First-principles data

[LAK with a full core hole on r2SCAN geometries] amorphous multicomponent oxide with In, Ga and Zn cations in a mole ratio of 10:1:1, O atom (of a hydroxyl; neighbours In at 2.01 Å (which has 5 O), In at 2.16 Å (6 O), In at 2.49 Å (5 O); H at 1.043 Å; 1.04 Å from the defect) at interstitial H (charge +1; as a hydroxyl; nearest metals In at 2.5 Å, In at 2.6 Å, In at 2.6 Å, In at 2.7 Å and In at 3.2 Å), broadening of 1 eV, energy axis shifted so the ZnO peak matches experiment (remark: not checked against measurements; a learned potential made the glass): O K-edge XANES peak height (absolute cross section, peak 1 of 2) = 0.55 Mb, σ_abs at O K-edge peak 2 of 2 = 1.21 Mb